First-principles data

Crystal & Symmetry & Method & Lowest zone-centre optic mode frequency (negative when imaginary) [cm-1] \\
\hline
C6H15N3O7 & P21 & rVV10 & 45.55 \\